DFT results

RbCu2I2Br in P21/m by r²SCAN+rVV10 -> nearest neighbours (Cu–Br) 2.49 Å, nearest neighbours (Cu–I) 2.62 Å, nearest neighbours (Rb–Br) 3.49 Å
Zn2SiSe4 in I-42m by DFT-r2SCAN -> electron mass (in the ab plane) 0.19 m_e, electron mass (along c) 0.41 m_e